crystal	space group	case	theory	remark	result
Ni$_3$Ag$_2$SbO$_8$	R$\bar{3}$m, No. 166	-	PBE+U	-	density of states within about 0.4 eV of the Fermi level 0.438 states/eV per atom; spin polarisation near the Fermi level 75.10 %; largest spin moment on one atom 1.557 μB
NbHf$_5$N$_6$	P$\bar{3}$m1, No. 164	biaxially strained by +1% in the (0001) plane	r²SCAN	-	density of states within about 0.4 eV of the Fermi level 0.308 states/eV per atom; energy relative to the unstrained cell 3.409 meV/atom; mean in-plane stress, positive in tension 4.904 GPa
MgGeFe$_4$O$_8$	F$\bar{4}$3m, No. 216	spin-paired calculation	GGA-PBEsol	-	density of states within about 0.4 eV of the Fermi level 1.137 states/eV per atom
Ga2AlN2P	P3m1	+1.5% biaxial strain in the (0001) plane	optB88-vdW	-	density of states within about 0.4 eV of the Fermi level 0.061 states/eV per atom
Ge$_7$C	C2/m, No. 12	-	r²SCAN	-	density of states within about 0.4 eV of the Fermi level 0.079 states/eV per atom
TaAlSe$_4$	P$\bar{6}$m2, No. 187	under 1 GPa	optB88-vdW	-	density of states within about 0.4 eV of the Fermi level 0.738 states/eV per atom
Al$_6$Ni$_4$HfBa	P6/mmm, No. 191	ε_[1$\bar{1}$00] = -1%, uniaxial	DFT-LDA	-	density of states within about 0.4 eV of the Fermi level 0.578 states/eV per atom
Ta$_2$CN	Imm2, No. 44	Imm2 site ordering, fraction of unlike pairs = 62%	optB88-vdW	-	density of states within about 0.4 eV of the Fermi level 0.501 states/eV per atom
ordered Zr$_{0.5}$Ti$_{0.5}$Ge	Pmma, No. 51	ε$_{biax}$ = +2% in the (001) plane, all other strains zero	GGA-PBE	-	density of states within about 0.4 eV of the Fermi level 0.604 states/eV per atom; energy relative to the unstrained cell 12.24 meV/atom; mean in-plane stress, positive in tension 5.635 GPa
Ag11CuSn4	Pmm2	-1.2% biaxial strain in the (001) plane	revTPSS	doubtful: the k-mesh, or the interpolation on it, may be too coarse	density of states within about 0.4 eV of the Fermi level 0.262 states/eV per atom
Al$_9$NbW$_2$	P$\bar{1}$, No. 2	-	SCAN	-	density of states within about 0.4 eV of the Fermi level 0.240 states/eV per atom
WMoN2	P3m1	-	r²SCAN	-	density of states within about 0.4 eV of the Fermi level 0.665 states/eV per atom
HfZrN2	P4mm	+1% biaxial strain in the (001) plane	GGA-PBEsol	-	density of states within about 0.4 eV of the Fermi level 0.312 states/eV per atom; mean in-plane stress, positive in tension 6.175 GPa
NbTi$_2$CN$_2$	Amm2, No. 38	-	GGA-PBE	-	density of states within about 0.4 eV of the Fermi level 0.383 states/eV per atom
ordered Zr$_{0.5}$Ti$_{0.5}$N	P2/m, No. 10	-	r²SCAN	-	density of states within about 0.4 eV of the Fermi level 0.379 states/eV per atom
Ni$_2$FeMo	Pmmm, No. 47	ε$_{biax}$ = +3% in the (001) plane, all other strains zero	GGA-PBEsol	-	density of states within about 0.4 eV of the Fermi level 1.020 states/eV per atom; largest spin moment on one atom 2.381 μB; mean in-plane stress, positive in tension 14.52 GPa
W$_3$NbSe$_8$	Imm2, No. 44	under 4 GPa	GGA-PBE	doubtful	density of states within about 0.4 eV of the Fermi level 0.262 states/eV per atom
TiZrGe$_2$S$_8$	Immm, No. 71	-	GGA-PBE	-	density of states within about 0.4 eV of the Fermi level 0.211 states/eV per atom
CrMo$_7$N$_8$	Pmm2, No. 25	ε$_{biax}$ = +2.4% in the (001) plane, all other strains zero	GGA-PBEsol	-	density of states within about 0.4 eV of the Fermi level 0.510 states/eV per atom; mean in-plane stress, positive in tension 20.15 GPa
SnW$_3$Se$_5$Te$_3$	Pm, No. 6	ε_[010] = -4.5%, uniaxial	PBE+D3(BJ)	-	density of states within about 0.4 eV of the Fermi level 0.262 states/eV per atom; energy relative to the unstrained cell 20.78 meV/atom; uniaxial stress, positive in tension -6.491 GPa
Mo$_2$W$_2$Ge$_3$Si$_5$	Pm, No. 6	+3% [010] uniaxial strain, lateral dimensions fixed	DFT-LDA	doubtful: the average over energy may be far from the value at the Fermi level itself, and can even change the other way	density of states within about 0.4 eV of the Fermi level 0.177 states/eV per atom
SnTi$_2$TaSe$_8$	P2/m, No. 10	under 4 GPa	DFT-LDA	doubtful	density of states within about 0.4 eV of the Fermi level 0.373 states/eV per atom
Nb$_3$Ta$_3$C$_2$N$_4$	Cm, No. 8	-	GGA-PBEsol	-	density of states within about 0.4 eV of the Fermi level 0.335 states/eV per atom
ReMoW$_2$Te$_8$	Pm, No. 6	-	DFT-LDA	-	density of states within about 0.4 eV of the Fermi level 0.400 states/eV per atom